NiCl2(10-14) surface with one added formula unit of NiCl2, reaction Ni* + Cl* + Hhfac(g) → Ni(hfac)* + HCl(g) at the added Ni atom (originally bonded to 4 Cl), surface area of 1.44 nm² per cell
functional: ωB97M-V//r2SCAN+rVV10
remark: not checked against measurements
reaction energy of the ligand's uptake: -0.76 eV